Relaxed structures from a DFT study of these cases:
- N on Si's site with added H near the interface of HfO2 on Si(001)
- N on Si's site near the interface of HfO2 on Si(001)

They can include metastable forms and reference structures, such as a clean host or a free molecule. Learned potentials proposed many of the starting structures, and made any amorphous part.

A periodic cell (H4Hf39NO90Si103, charge +1), relaxed in r2SCAN:
237
Lattice="10.8885 0 0 0 10.8885 0 -0.3885 -0.5417 31.6355" pbc="T T T"
O 6.509 9.592 0.028
O 1.37 9.364 0.178
O 1.159 4.108 0.344
Si 7.657 8.402 0.417
Si 0.187 10.479 0.415
Si 5.398 10.752 0.475
Si 2.407 3.068 0.578
Si 5.862 4.987 0.744
Si 10.859 5.187 0.677
Si 2.435 8.247 0.726
Si 7.473 3.195 0.774
Si 1.249 1.299 1.731
Si 9.356 9.483 1.721
Si 6.563 1.364 1.894
Si 3.993 4.122 1.934
Si 6.733 6.803 1.943
Si 3.952 9.549 1.932
Si 9.297 4.048 1.996
Si 1.162 6.754 1.967
Si 8.041 -0.009 3.13
Si 10.733 2.604 3.172
Si 5.305 8.143 3.249
Si 10.656 8.147 3.22
Si 2.562 0.025 3.27
Si 5.223 2.684 3.31
Si 2.601 5.452 3.281
Si 8.057 5.482 3.397
Si 1.205 4.02 4.537
Si 6.691 9.533 4.543
Si 9.365 1.304 4.567
Si 3.928 6.818 4.629
Si 1.168 9.476 4.592
Si 3.891 1.384 4.7
Si 6.586 4.069 4.656
Si 9.45 6.821 4.724
Si 5.307 -0.023 5.929
Si 10.708 -0.044 5.942
Si 8.003 2.686 5.925
Si 2.512 2.776 6.036
Si -0.052 5.377 6.002
Si 5.206 5.451 6.039
Si 2.552 8.101 6.005
Si 8.012 8.182 5.96
Si 1.171 1.332 7.291
Si 6.616 1.366 7.3
Si 9.371 4.053 7.266
Si 6.649 6.81 7.291
Si 3.924 9.513 7.272
Si 9.393 9.48 7.329
Si 3.724 4.25 7.505
Si 1.389 6.588 7.492
Si 2.56 -0.018 8.617
Si 10.78 2.768 8.62
Si 8.021 5.433 8.609
Si 5.199 8.079 8.617
Si 7.996 -0.021 8.672
Si 5.217 2.757 8.678
N 2.562 5.421 8.677
Si -0.106 8.067 8.682
Si 1.372 4.235 9.837
Si 3.746 6.591 9.83
Si 3.896 1.323 10.003
Si 9.399 1.389 10.002
Si 6.669 4.085 9.968
Si 9.355 6.764 10.017
Si 1.216 9.51 9.98
Si 6.573 9.463 10.01
Si -0.132 0.002 11.318
Si 8.027 2.75 11.328
Si 2.572 2.752 11.308
Si -0.09 5.438 11.317
Si 5.231 5.377 11.286
Si 2.542 8.078 11.276
Si 7.939 8.095 11.342
Si 5.234 -0.04 11.364
Si 6.59 1.425 12.609
Si 9.347 9.506 12.565
Si 1.192 1.373 12.72
Si 3.943 4.032 12.713
Si 9.416 4.059 12.72
Si 6.574 6.735 12.73
Si 1.24 6.778 12.715
Si 3.888 9.436 12.714
Si 7.987 0.046 13.799
Si 10.678 8.158 13.932
Si 2.542 -0.032 14.099
Si -0.122 2.732 14.14
Si 5.277 2.689 14.111
Si 2.646 5.415 14.075
Si 7.996 5.372 14.113
Si 5.213 8.078 14.114
Si 6.675 9.589 15.129
Si 9.244 1.326 15.281
Si 9.448 6.768 15.365
Si 1.116 9.439 15.382
Si 3.955 1.284 15.514
Si 1.31 4.093 15.492
Si 6.609 4.031 15.559
Si 3.918 6.725 15.617
Si 8.104 8.34 16.413
Si 10.325 10.604 16.538
Si 1.973 7.633 16.619
Si 5.542 -0.02 16.725
Si 0.322 5.87 16.685
Si 7.678 2.298 16.759
Si 2.908 2.945 16.856
Si 5.147 5.201 17.074
O 9.18 9.48 17.168
O 6.623 1.115 17.28
O 6.973 7.649 17.31
O 4.041 3.999 17.5
O 4.994 9.894 17.94
O 10.589 0.418 18.001
H 8.366 2.84 17.956
H 2.158 8.069 18.022
O 2.345 2.304 18.247
O -0.031 5.422 18.194
O 5.725 5.745 18.506
Hf 5.969 7.994 19.027
Hf 9.229 10.223 19.293
Hf 0.999 1.393 19.45
O 7.715 8.977 19.39
O 1.667 10.286 19.529
O 3.9 7.88 19.561
Hf 3.67 9.993 19.695
O 10.576 2.835 19.765
O 8.578 6.145 19.838
O 8.082 0.888 19.861
O 4.333 1.053 19.922
O 5.977 3.008 20.019
Hf 10.115 4.854 19.95
Hf 3.949 3.159 20.221
O 10.109 8.738 20.296
Hf 6.829 4.946 20.438
O 2.479 4.548 20.475
O 8.508 3.772 20.644
O 5.485 9.71 20.605
O 6.513 7.117 20.728
O 10.484 0.373 20.767
Hf 6.249 0.873 20.765
O 4.813 5.05 21.047
O 2.089 1.965 21.056
Hf 3.332 6.608 21.129
Hf 8.379 7.844 21.163
Hf 9.207 2.004 21.368
O 0.339 5.274 21.531
Hf 0.853 9.574 21.471
O 1.517 7.641 21.575
O 2.946 10.066 21.625
O 7.611 9.9 21.881
O 7.308 1.932 22.168
O 4.055 2.867 22.243
Hf 1.652 3.806 22.276
O 4.417 7.661 22.318
O 9.133 6.352 22.413
O -0.229 2.817 22.549
O 6.901 4.946 22.485
O 5.242 0.457 22.636
Hf 3.196 0.859 22.743
Hf 5.691 9.107 22.749
O 10.179 8.737 22.845
O 3.032 5.425 22.928
Hf 0.155 6.762 22.996
Hf 5.022 4.523 23.222
O 7.409 7.964 23.239
O 1.072 -0.252 23.259
O 9.215 0.766 23.396
O 2.033 2.255 23.672
Hf 8.615 9.752 23.714
Hf 7.832 6.011 24.015
Hf 0.204 1.474 24.086
Hf 6.789 1.49 24.083
O 0.856 5.035 24.053
O 1.635 7.72 24.347
O 6.019 3.256 24.394
O 6.665 10.356 24.44
O 3.302 -0.26 24.49
O 5.721 5.991 24.513
O 9.93 6.654 24.837
O 4.965 8.582 24.752
Hf 2.614 5.978 24.944
O 3.666 4.224 25.089
O 8.54 4.42 25.21
Hf 1.658 9.571 25.26
O 0.245 2.853 25.543
O 5.119 1.347 25.576
O 8.866 9.612 25.704
O 0.728 0.394 25.795
O 7.994 1.511 25.763
Hf 10.506 4.795 25.765
O 7.644 7.041 25.846
Hf 4.803 10.277 25.879
Hf 5.667 7.25 26.102
Hf 4.364 2.985 26.421
O 1.404 5.633 26.542
O 3.652 6.813 26.496
Hf 9.408 7.766 26.571
O 0.352 8.701 26.739
Hf 7.781 3.29 26.84
O 3.069 9.472 26.777
O 5.917 4.184 26.907
O 6.233 9.2 27.049
Hf 8.011 -0.129 27.305
Hf 0.473 1.82 27.363
O 2.5 2.689 27.359
O 9.761 3.373 27.358
O 9.892 5.984 27.513
O 4.493 0.333 27.934
O 9.823 0.483 27.873
O 7.096 1.705 28.015
Hf 2.301 6.64 28.111
O 6.105 6.735 28.126
O 8.895 8.887 28.222
O 1.435 0.209 28.554
O 7.816 4.329 28.743
O 3.658 5.289 28.708
Hf -0.07 9.712 28.697
O 4.724 2.955 28.801
Hf 3.124 9.913 28.771
Hf 5.843 4.889 28.892
Hf 10.065 4.61 29.024
O 1.655 8.443 28.997
O 0.515 2.964 29.102
O 6.952 -0.437 29.19
Hf 2.49 3.612 29.174
O 1.18 5.353 29.197
Hf 6.401 8.485 29.177
Hf 5.634 1.162 29.277
O 4.432 8.513 29.309
O 7.502 7.383 30.527
O 10.229 10.232 30.537
O 4.495 0.038 30.713
O 2.752 2.434 30.771
O 5.398 4.891 30.828
H 7.332 2.306 30.944
O 9.759 5.079 30.936
H 2.737 7.038 31.223

A periodic cell (H4Hf39NO90Si103, charge +1), relaxed in r2SCAN:
237
Lattice="10.8885 0 0 0 10.8885 0 -0.3885 -0.5417 31.6355" pbc="T T T"
O 1.347 9.415 0.182
O 1.168 4.191 0.303
Si 7.638 8.424 0.406
Si 0.163 10.532 0.408
Si 5.363 10.753 0.447
Si 2.397 3.132 0.56
Si 5.855 5.015 0.741
Si 10.848 5.239 0.664
Si 2.401 8.281 0.717
Si 7.466 3.222 0.77
Si 1.229 1.386 1.688
Si 9.327 9.523 1.697
Si 6.532 1.385 1.861
Si 3.982 4.164 1.937
Si 6.716 6.833 1.941
Si 3.928 9.564 1.919
Si 9.29 4.094 1.989
Si 1.138 6.793 1.971
Si 8.015 0.025 3.111
Si 2.551 0.117 3.187
Si 10.738 2.675 3.182
Si 5.274 8.154 3.249
Si 10.617 8.191 3.197
Si 5.216 2.714 3.299
Si 2.587 5.493 3.283
Si 8.041 5.517 3.399
Si 9.341 1.366 4.536
Si 1.124 9.618 4.461
Si 6.666 9.553 4.516
Si 1.214 4.085 4.585
Si 3.874 1.41 4.673
Si 6.559 4.107 4.664
Si 3.888 6.851 4.656
Si 9.437 6.854 4.724
Si 2.512 8.325 5.839
Si 5.316 0.021 5.901
Si 10.662 -0.002 5.903
Si 8.024 2.75 5.927
Si 7.958 8.191 5.944
Si 2.514 2.769 6.044
Si -0.001 5.506 6.046
Si 5.13 5.417 6.082
Si 3.934 9.556 7.226
Si 1.15 1.319 7.269
Si 6.661 1.365 7.279
Si 9.437 4.099 7.267
Si 6.607 6.787 7.271
Si 9.285 9.565 7.284
Si 1.309 7.066 7.385
Si 3.76 4.084 7.615
Si 2.553 -0.025 8.605
Si -0.096 2.743 8.637
Si 8.041 5.45 8.586
Si 5.069 7.965 8.581
Si 10.644 8.251 8.641
Si 7.925 -0.04 8.677
Si 5.277 2.647 8.677
N 2.86 4.856 8.992
Si 3.021 6.649 9.104
Si 1.495 4.055 9.89
Si 6.678 4.075 9.909
Si 3.919 1.259 10.016
Si 9.37 1.369 9.974
Si 9.403 6.754 9.981
Si 6.507 9.357 9.971
Si 1.174 9.543 9.979
Si 2.506 7.958 11.16
Si -0.025 5.376 11.252
Si 7.96 8.054 11.313
Si 5.236 -0.129 11.358
Si 10.737 0.014 11.353
Si 2.583 2.61 11.39
Si 8.021 2.729 11.352
Si 5.478 5.213 11.516
Si 6.579 1.374 12.591
Si 3.87 9.325 12.646
Si 9.343 9.474 12.557
Si 3.932 3.989 12.721
Si 9.459 4.037 12.69
Si 1.237 6.729 12.685
Si 1.206 1.294 12.79
Si 6.677 6.72 12.8
Si 7.991 0.015 13.805
Si 10.691 8.118 13.921
Si 2.562 -0.138 14.102
Si 5.309 2.64 14.125
Si 2.65 5.394 14.08
Si 5.219 8.036 14.11
Si -0.104 2.705 14.152
Si 8.081 5.314 14.162
Si 6.672 9.558 15.125
Si 9.251 1.302 15.28
Si 9.484 6.749 15.395
Si 1.122 9.385 15.393
Si 3.958 1.236 15.499
Si 1.319 4.069 15.498
Si 6.634 3.997 15.559
Si 3.934 6.69 15.616
Si 8.108 8.317 16.42
Si 10.334 10.577 16.542
Si 1.997 7.601 16.638
Si 5.552 -0.051 16.729
Si 0.355 5.843 16.712
Si 7.692 2.261 16.772
Si 2.915 2.906 16.847
Si 5.159 5.166 17.076
O 9.177 9.465 17.166
O 6.636 1.079 17.285
O 6.975 7.623 17.312
O 4.061 3.953 17.477
O 4.996 9.871 17.941
O 10.598 0.395 18.001
H 8.372 2.81 17.969
H 2.195 8.046 18.034
O 2.343 2.272 18.232
O -0.007 5.397 18.216
O 5.727 5.715 18.505
Hf 5.974 7.978 19.033
Hf 9.235 10.213 19.298
O 7.72 8.965 19.386
Hf 1.006 1.382 19.456
O 1.675 10.275 19.533
O 3.91 7.867 19.565
Hf 3.679 9.984 19.704
O 10.581 2.822 19.766
O 8.588 6.13 19.838
O 8.092 0.882 19.863
O 4.348 1.04 19.922
O 5.991 2.997 20.026
Hf 10.124 4.841 19.97
Hf 3.966 3.147 20.241
O 10.115 8.727 20.298
Hf 6.841 4.93 20.449
O 2.494 4.536 20.478
O 5.495 9.694 20.607
O 8.519 3.76 20.663
O 6.523 7.1 20.726
O 10.491 0.362 20.768
Hf 6.262 0.854 20.774
O 2.102 1.956 21.058
O 4.826 5.04 21.057
Hf 3.342 6.599 21.136
Hf 8.386 7.835 21.163
Hf 9.217 1.988 21.381
O 0.356 5.27 21.539
Hf 0.863 9.568 21.477
O 1.529 7.635 21.576
O 2.958 10.055 21.629
O 7.621 9.901 21.875
O 7.314 1.919 22.177
O 4.067 2.859 22.256
Hf 1.666 3.802 22.285
O 4.431 7.652 22.322
O 9.147 6.348 22.411
O -0.215 2.814 22.548
O 6.913 4.938 22.494
O 5.245 0.444 22.639
Hf 3.199 0.848 22.753
O 10.194 8.737 22.847
Hf 5.698 9.104 22.759
O 3.042 5.422 22.932
Hf 0.168 6.762 23.001
Hf 5.032 4.525 23.233
O 7.422 7.962 23.23
O 1.087 -0.244 23.255
O 9.235 0.763 23.389
O 2.044 2.255 23.678
Hf 8.626 9.753 23.713
Hf 7.847 6.011 24.018
Hf 0.215 1.476 24.093
Hf 6.791 1.487 24.094
O 0.868 5.037 24.059
O 1.646 7.726 24.347
O 6.02 3.255 24.408
O 6.683 10.353 24.436
O 3.308 -0.263 24.496
O 5.737 5.995 24.514
O 9.942 6.66 24.838
O 4.976 8.588 24.755
Hf 2.625 5.986 24.952
O 3.678 4.233 25.093
O 8.553 4.426 25.212
Hf 1.665 9.571 25.276
O 0.256 2.86 25.543
O 5.127 1.341 25.579
O 8.882 9.621 25.701
O 0.737 0.399 25.798
O 8.006 1.517 25.759
Hf 10.521 4.804 25.771
O 7.659 7.054 25.838
Hf 4.798 10.276 25.895
Hf 5.682 7.255 26.103
Hf 4.383 2.991 26.42
O 1.417 5.654 26.548
O 3.665 6.829 26.492
Hf 9.419 7.776 26.574
O 0.364 8.704 26.744
Hf 7.796 3.297 26.843
O 3.068 9.486 26.793
O 5.934 4.194 26.905
O 6.24 9.205 27.05
Hf 8.02 -0.126 27.305
Hf 0.486 1.832 27.367
O 2.515 2.702 27.353
O 9.775 3.386 27.359
O 9.897 5.994 27.512
O 4.5 0.341 27.937
O 9.829 0.499 27.866
O 7.097 1.707 28.007
Hf 2.327 6.675 28.119
O 6.128 6.741 28.12
O 8.906 8.903 28.219
O 1.441 0.228 28.557
O 7.828 4.331 28.743
O 3.675 5.309 28.701
Hf -0.064 9.729 28.703
O 4.739 2.966 28.792
Hf 3.131 9.938 28.807
Hf 5.859 4.899 28.893
Hf 10.082 4.63 29.026
O 1.653 8.471 29.013
O 0.53 2.985 29.098
O 6.949 -0.431 29.192
Hf 2.503 3.64 29.163
O 1.195 5.381 29.19
Hf 6.383 8.492 29.179
Hf 5.642 1.173 29.276
O 4.407 8.477 29.268
O 7.49 7.392 30.52
O 10.212 10.273 30.525
O 4.439 0.007 30.666
O 2.771 2.481 30.767
O 5.398 4.91 30.822
H 7.321 2.344 30.934
O 9.75 5.133 30.922
H 2.687 7.066 31.207
O 6.089 9.057 31.622

A periodic cell (H4Hf39NO90Si103, charge +1), relaxed in r2SCAN:
237
Lattice="10.8885 0 0 0 10.8885 0 -0.3885 -0.5417 31.6355" pbc="T T T"
O 6.492 9.616 0.057
O 1.315 9.329 0.166
O 1.075 4.064 0.376
Si 7.613 8.404 0.429
Si 0.14 10.452 0.397
Si 5.37 10.767 0.48
Si 2.352 3.056 0.583
Si 5.802 4.99 0.724
Si 10.804 5.179 0.684
Si 2.393 8.222 0.703
Si 7.418 3.196 0.764
Si 1.194 1.276 1.725
Si 9.319 9.477 1.727
Si 6.526 1.379 1.911
Si 3.943 4.112 1.927
Si 6.646 6.806 1.929
Si 3.915 9.525 1.908
Si 9.216 4.064 2.006
Si 1.132 6.74 1.964
Si 7.999 -0.012 3.135
Si 10.649 2.573 3.143
Si 2.477 -0.048 3.233
Si 10.619 8.13 3.209
Si 5.178 2.7 3.32
Si 2.583 5.455 3.282
Si 5.247 8.14 3.27
Si 7.921 5.476 3.4
Si 1.137 4.044 4.495
Si 3.894 1.284 4.631
Si 9.302 1.31 4.586
Si 1.13 9.431 4.625
Si 6.655 9.531 4.556
Si 6.461 4.099 4.741
Si 3.878 6.82 4.677
Si 9.351 6.809 4.655
Si 2.268 2.46 5.74
Si 10.653 -0.066 5.928
Si 7.909 2.688 5.932
Si 10.681 5.361 5.917
Si 8.003 8.193 5.946
Si 5.268 -0.055 5.971
Si 2.474 8.038 6.072
Si 5.086 5.494 6.187
Si 1.125 1.281 7.337
Si 6.512 1.431 7.343
Si 9.303 4.025 7.255
Si 6.667 6.846 7.297
Si 3.906 9.459 7.311
Si 9.347 9.493 7.349
Si 1.197 6.456 7.43
Si 3.795 4.976 8.241
N 2.001 5.104 8.332
Si 2.575 -0.035 8.637
Si 10.675 2.703 8.619
Si 8.014 5.443 8.62
Si 7.976 0.047 8.676
Si 5.103 2.885 8.729
Si 10.748 8.055 8.666
Si 5.376 8.219 8.669
Si 1.228 4.19 9.708
Si 9.413 1.332 10.017
Si 3.88 1.354 10.022
Si 6.72 4.072 10.01
Si 4.218 6.673 9.953
Si 9.345 6.777 10.037
Si 1.264 9.436 9.969
Si 6.661 9.571 10.052
Si 2.662 8.019 11.235
Si -0.061 -0.03 11.313
Si 8.081 2.724 11.345
Si 2.55 2.825 11.258
Si -0.09 5.425 11.295
Si 5.246 0 11.378
Si 7.978 8.132 11.376
Si 5.466 5.412 11.453
Si 6.614 1.44 12.628
Si 9.408 9.517 12.584
Si 1.238 1.401 12.701
Si 3.981 4.065 12.685
Si 9.451 4.068 12.733
Si 1.298 6.758 12.664
Si 3.921 9.432 12.705
Si 6.722 6.769 12.861
Si 8.026 0.057 13.803
Si -0.138 8.146 13.915
Si 2.585 -0.017 14.085
Si -0.081 2.738 14.143
Si 5.297 2.713 14.11
Si 2.688 5.425 14.069
Si 5.259 8.101 14.134
Si 8.097 5.375 14.191
Si 6.723 9.604 15.144
Si 9.277 1.341 15.287
Si 9.544 6.777 15.398
Si 1.164 9.448 15.368
Si 3.994 1.29 15.516
Si 1.358 4.105 15.496
Si 6.643 4.04 15.568
Si 3.962 6.737 15.615
Si 8.156 8.341 16.412
Si 10.365 -0.278 16.529
Si 2.037 7.661 16.625
Si 5.582 -0.012 16.733
Si 0.405 5.89 16.713
Si 7.706 2.306 16.768
Si 2.947 2.951 16.861
Si 5.182 5.207 17.075
O 9.222 9.488 17.169
O 6.653 1.126 17.302
O 7.025 7.645 17.309
O 4.079 4.005 17.513
O 5.029 9.895 17.944
O 10.628 0.426 17.994
H 8.396 2.858 17.96
H 2.228 8.125 18.017
O 0.04 5.438 18.219
O 2.387 2.317 18.261
O 5.759 5.756 18.507
Hf 6 7.995 19.014
Hf 9.259 10.228 19.281
Hf 1.024 1.397 19.442
O 7.74 8.986 19.387
O 1.69 10.289 19.527
O 3.929 7.877 19.559
Hf 3.694 9.989 19.689
O 10.6 2.838 19.761
O 8.604 6.151 19.83
O 8.107 0.889 19.854
O 4.351 1.05 19.92
Hf 10.14 4.86 19.947
O 5.995 3.01 20.011
Hf 3.966 3.159 20.201
O 10.134 8.741 20.286
Hf 6.848 4.951 20.426
O 2.496 4.545 20.472
O 8.527 3.776 20.633
O 5.504 9.711 20.605
O 6.538 7.125 20.723
O 10.507 0.377 20.761
Hf 6.271 0.874 20.753
O 4.831 5.052 21.036
O 2.108 1.961 21.057
Hf 3.351 6.605 21.12
Hf 8.404 7.848 21.154
Hf 9.226 2.009 21.355
O 0.358 5.273 21.532
Hf 0.874 9.573 21.462
O 1.534 7.64 21.572
O 2.967 10.065 21.622
O 7.626 9.904 21.88
O 7.328 1.934 22.154
O 4.072 2.868 22.233
Hf 1.672 3.801 22.27
O 4.436 7.655 22.311
O 9.148 6.35 22.406
O -0.211 2.814 22.543
O 6.915 4.952 22.474
O 5.263 0.463 22.631
Hf 3.217 0.864 22.73
Hf 5.706 9.104 22.737
O 10.187 8.733 22.835
O 3.049 5.421 22.924
Hf 0.169 6.76 22.99
Hf 5.04 4.517 23.21
O 7.423 7.965 23.236
O 1.079 -0.263 23.257
O 9.225 0.768 23.395
O 2.049 2.249 23.669
Hf 8.628 9.752 23.708
O 0.866 5.031 24.049
Hf 7.841 6.012 24.004
Hf 0.219 1.47 24.076
Hf 6.801 1.488 24.064
O 1.643 7.713 24.344
O 6.055 3.26 24.378
O 6.671 10.354 24.44
O 3.31 -0.263 24.478
O 5.725 5.988 24.505
O 4.971 8.58 24.741
O 9.936 6.651 24.831
Hf 2.624 5.966 24.936
O 3.676 4.211 25.086
O 8.544 4.42 25.202
Hf 1.666 9.569 25.244
O 0.245 2.847 25.536
O 5.118 1.354 25.556
O 8.871 9.607 25.699
O 0.734 0.39 25.791
O 7.995 1.504 25.758
Hf 10.508 4.789 25.755
O 7.646 7.035 25.842
Hf 4.813 10.28 25.86
Hf 5.666 7.248 26.088
Hf 4.348 2.969 26.426
O 1.407 5.62 26.534
O 3.651 6.811 26.489
Hf 9.409 7.761 26.561
O 0.356 8.696 26.734
Hf 7.773 3.285 26.819
O 3.076 9.467 26.762
O 5.904 4.17 26.902
O 6.236 9.198 27.04
Hf 8.009 -0.133 27.293
O 9.752 3.366 27.349
Hf 0.464 1.814 27.355
O 2.486 2.68 27.357
O 9.895 5.978 27.507
O 4.494 0.336 27.918
O 9.821 0.473 27.864
O 7.095 1.704 28.008
Hf 2.289 6.631 28.096
O 6.095 6.731 28.116
O 8.892 8.876 28.216
O 1.432 0.204 28.551
O 7.807 4.33 28.731
O 3.646 5.281 28.688
Hf -0.071 9.703 28.683
Hf 3.122 9.911 28.746
O 4.709 2.945 28.801
Hf 5.833 4.884 28.876
Hf 10.052 4.603 29.015
O 1.659 8.438 28.988
O 0.502 2.961 29.096
O 6.951 -0.44 29.184
Hf 2.478 3.609 29.169
O 1.172 5.347 29.198
Hf 6.402 8.483 29.159
Hf 5.634 1.157 29.269
O 4.441 8.531 29.315
O 7.466 7.386 30.541
O 10.203 10.225 30.521
O 4.489 0.06 30.717
O 2.705 2.445 30.781
O 5.351 4.879 30.807
H 7.288 2.296 30.938
O 9.732 5.07 30.931
H 2.696 7.021 31.197

A periodic cell (H4Hf39NO90Si103, charge +1), relaxed in HSE06:
237
Lattice="10.8885 0 0 0 10.8885 0 -0.3885 -0.5417 31.6355" pbc="T T T"
O 6.571 9.654 0.146
O 1.418 9.397 0.196
O 1.182 4.125 0.391
Si 0.217 10.489 0.428
Si 7.682 8.436 0.458
Si 2.419 3.074 0.614
Si 5.497 10.833 0.585
Si -0.007 5.207 0.695
Si 7.517 3.216 0.842
Si 5.897 4.99 0.769
Si 2.481 8.291 0.761
Si 1.262 1.312 1.761
Si 9.398 9.495 1.752
Si 6.637 1.409 2.011
Si 4.024 4.126 1.953
Si 9.331 4.084 2.041
Si 1.196 6.781 1.977
Si 6.753 6.821 1.962
Si 3.992 9.6 1.965
Si 8.102 0.001 3.186
Si 10.757 2.623 3.202
Si 10.691 8.16 3.245
Si 2.583 0.049 3.302
Si 2.63 5.468 3.289
Si 5.329 8.166 3.269
Si 5.248 2.716 3.363
Si 8.077 5.511 3.428
Si 9.406 1.324 4.61
Si 1.235 4.04 4.552
Si 3.952 6.836 4.642
Si 1.194 9.491 4.617
Si 6.721 9.545 4.567
Si 3.909 1.407 4.732
Si 6.608 4.102 4.692
Si 9.476 6.843 4.749
Si 5.329 -0.01 5.943
Si 8.022 2.702 5.944
Si 10.74 -0.031 5.972
Si -0.029 5.389 6.015
Si 2.575 8.111 6.021
Si 8.035 8.199 5.982
Si 2.53 2.799 6.059
Si 5.223 5.477 6.062
Si 1.195 1.348 7.31
Si 6.631 1.381 7.312
Si 9.391 4.068 7.276
Si 6.669 6.828 7.308
Si 3.945 9.526 7.281
Si 9.414 9.495 7.347
Si 3.736 4.274 7.524
Si 1.412 6.595 7.507
Si 2.581 -0.008 8.623
Si -0.091 2.782 8.628
Si 8.038 5.444 8.615
Si 5.211 8.091 8.626
Si 8.009 -0.008 8.68
Si 5.23 2.77 8.685
N 2.576 5.435 8.685
Si -0.089 8.076 8.69
Si 1.392 4.254 9.831
Si 3.75 6.596 9.824
Si 3.912 1.333 10.004
Si 9.411 1.403 10.001
Si 6.683 4.095 9.967
Si 9.368 6.774 10.018
Si 1.229 9.522 9.98
Si 6.583 9.476 10.01
Si -0.125 0.01 11.311
Si 2.58 2.761 11.297
Si 8.036 2.758 11.324
Si -0.079 5.447 11.311
Si 5.237 5.382 11.276
Si 2.548 8.084 11.269
Si 7.946 8.103 11.334
Si 5.243 -0.033 11.362
Si 6.597 1.433 12.599
Si 9.351 9.512 12.551
Si 1.198 1.382 12.705
Si 3.948 4.037 12.698
Si 9.424 4.066 12.709
Si 6.578 6.742 12.715
Si 1.246 6.786 12.706
Si 3.893 9.441 12.702
Si 7.988 0.047 13.782
Si 10.678 8.162 13.913
Si 2.542 -0.029 14.08
Si -0.119 2.735 14.123
Si 5.278 2.693 14.091
Si 2.647 5.416 14.054
Si 7.997 5.377 14.092
Si 5.213 8.079 14.096
Si 6.67 9.592 15.109
Si 9.245 1.326 15.258
Si 9.445 6.775 15.342
Si 1.113 9.44 15.359
Si 3.953 1.289 15.487
Si 6.607 4.037 15.532
Si 1.309 4.098 15.468
Si 3.916 6.721 15.588
Si 8.098 8.345 16.391
Si 10.319 10.6 16.517
Si 1.97 7.626 16.582
Si 5.533 -0.016 16.7
Si 7.671 2.299 16.72
Si 0.315 5.87 16.655
Si 2.902 2.947 16.828
Si 5.14 5.2 17.047
O 9.174 9.48 17.147
O 6.617 1.12 17.238
O 6.968 7.665 17.294
O 4.034 4.001 17.462
H 8.356 2.833 17.92
O 4.982 9.911 17.922
O 10.584 0.408 17.981
H 2.168 8.057 17.983
O 2.333 2.299 18.21
O -0.05 5.422 18.159
O 5.716 5.745 18.475
Hf 5.964 7.993 19.01
Hf 9.223 10.216 19.272
Hf 0.995 1.388 19.422
O 7.712 8.967 19.385
O 3.892 7.882 19.544
O 1.661 10.286 19.509
O 10.57 2.828 19.745
Hf 3.665 9.992 19.682
O 8.574 6.138 19.837
O 8.072 0.871 19.852
O 4.321 1.051 19.927
Hf 10.107 4.847 19.918
O 5.963 3.001 20.024
Hf 3.939 3.158 20.221
O 10.096 8.738 20.285
Hf 6.82 4.941 20.432
O 2.472 4.55 20.468
O 8.501 3.764 20.611
O 5.476 9.708 20.587
O 10.479 0.37 20.74
O 6.507 7.107 20.705
Hf 6.239 0.868 20.758
O 2.082 1.972 21.029
O 4.802 5.045 21.035
Hf 3.32 6.602 21.114
Hf 8.368 7.835 21.15
Hf 9.199 1.999 21.338
Hf 0.838 9.564 21.449
O 0.318 5.264 21.51
O 1.5 7.633 21.561
O 2.925 10.068 21.605
O 7.588 9.885 21.881
O 7.311 1.915 22.155
O 4.036 2.866 22.236
Hf 1.632 3.799 22.259
O 4.404 7.657 22.295
O 9.115 6.349 22.41
O -0.244 2.801 22.53
O 6.887 4.945 22.473
O 5.231 0.455 22.622
Hf 3.185 0.858 22.719
Hf 5.677 9.096 22.737
O 10.161 8.727 22.83
O 3.021 5.419 22.916
Hf 0.135 6.75 22.982
O 1.055 -0.274 23.249
Hf 5.011 4.517 23.213
O 7.393 7.955 23.232
O 9.206 0.747 23.391
O 2.011 2.241 23.643
Hf 8.596 9.738 23.703
O 0.838 5.025 24.035
Hf 7.812 6.002 24.011
Hf 0.189 1.462 24.067
Hf 6.774 1.487 24.069
O 1.613 7.698 24.332
O 6.013 3.248 24.366
O 6.637 10.351 24.431
O 3.293 -0.268 24.463
O 5.708 5.98 24.505
O 4.957 8.562 24.736
O 9.906 6.634 24.828
Hf 2.594 5.955 24.926
O 3.655 4.209 25.079
O 8.519 4.407 25.205
Hf 1.633 9.563 25.212
O 0.218 2.835 25.527
O 5.103 1.349 25.573
O 8.83 9.59 25.692
O 0.72 0.388 25.773
O 7.966 1.499 25.757
Hf 10.479 4.774 25.752
Hf 4.806 10.268 25.84
O 7.622 7.018 25.851
Hf 5.645 7.235 26.102
Hf 4.334 2.972 26.427
O 1.384 5.595 26.518
O 3.626 6.781 26.49
Hf 9.396 7.752 26.555
O 0.324 8.707 26.702
O 3.064 9.433 26.711
Hf 7.76 3.28 26.842
O 5.893 4.163 26.909
O 6.196 9.175 27.036
Hf 8.001 -0.131 27.292
Hf 0.456 1.805 27.346
O 9.746 3.363 27.346
O 2.473 2.67 27.36
O 9.888 5.969 27.506
O 4.468 0.311 27.929
O 9.816 0.46 27.863
O 7.109 1.701 28.022
Hf 2.256 6.575 28.087
O 6.04 6.732 28.146
O 8.891 8.87 28.21
O 1.418 0.176 28.531
O 7.796 4.331 28.729
O 3.627 5.256 28.72
Hf -0.099 9.692 28.693
Hf 3.078 9.866 28.657
O 4.701 2.932 28.79
Hf 5.808 4.867 28.898
O 1.638 8.389 28.937
Hf 10.038 4.587 29.023
O 6.954 -0.45 29.148
O 0.487 2.932 29.093
Hf 2.46 3.574 29.188
O 1.155 5.306 29.19
Hf 6.39 8.487 29.174
Hf 5.623 1.137 29.27
O 4.448 8.631 29.398
O 10.252 10.212 30.546
O 7.48 7.432 30.559
O 2.724 2.424 30.792
O 5.424 4.848 30.842
O 4.689 0.207 30.861
O 9.779 5.055 30.943
H 7.393 2.3 31.028
H 2.782 7.077 31.262
